Computed values

diffusive transport of tin along the Rh(111)/TiN(111) coincidence interface (TiN terminated by Ti), domain-matched at 16:13 surface unit cells, 13.9° twist, TiN carrying strains of -0.4% and -0.4% by r²SCAN (remark: this method missed its lab check; an idealized interface; metastable, as the host can rebuild around the defect) → E_segr vs the solute in its ground-state site in bulk Rh (<0 = bound) -0.21 eV